First-principles data

Calculations on orthorhombic Ca3YIn2 (Pmc2_1) with r2SCAN yield a bandwidth of hyperbolic dispersion of 0.00 eV and an average interband ε₂ between 800 and 2500 nm of 32.

Calculations on cubic Y4SiS3 (Pm-3m) with r2SCAN yield a perceptual lightness L* of 60, a colour parameter a* of 3, a colour coordinate b* of 2 and a CIELAB chroma of 4.

Calculations on Ti3Ni4Al2 (P-3m1) with r2SCAN yield a mean Bader effective charge QB of Ti of 1.23 e, a mean Bader effective charge QB of Ni of -1.55 e and a mean Bader effective charge QB of Al of 1.25 e.

Calculations on monoclinic C5H11CuNO7S (P2_1) with r2SCAN+rVV10 yield a magnetic moment per atom of 0.0 Bohr magnetons per atom.

With r2SCAN, we obtain for orthorhombic Ca3CrN4 (Pmn2_1) a band gap pressure coefficient of 15.1 meV/GPa, a calculated change in band gap per unit volumetric strain of -1.39 eV, a calculated aV (lowest direct gap) of -1.70 eV and an inverse volume compressibility of 91.9 GPa.

Calculations on Sr2LaIrO6 (C2/m) with r2SCAN shifted to the HSE06 gap yield a long-wavelength index of refraction of 2.27, an optical permittivity ε_opt of 5.17, a n(589 nm) of 2.52, a zero-frequency electronic birefringence Δn(0) of 0.153, a 589 nm birefringence of 0.291 and a threshold energy for direct absorption of 1 per micrometer of 1.61 eV.

With r2SCAN, we obtain for monoclinic Sr4Pd4O11 (Pm) an E above hull of 93 meV/atom, a crystal binding energy relative to isolated atoms of 4.49 eV per atom and a calculated density of 6.38 g/cm^3.

Calculations on orthorhombic Mo5Cr (Cmmm) with r2SCAN + SOC yield a MCA constant of 0.019 MJ/m³ and a MCA energy of 0.011 meV per magnetic atom.